Calculated properties

[PBEsol at r2SCAN's lattice] HfZrO₄ (Pc), hydrogen in an interstitial position paired with a substitutional yttrium impurity at the zirconium site, polar orthorhombic phase, Hf and Zr in alternate (001) planes, charge -2, C1 symmetry, local vibrational mode: the 2nd highest of 3: ω_harm (96-site cell, 1 k-point) = 1222 cm-1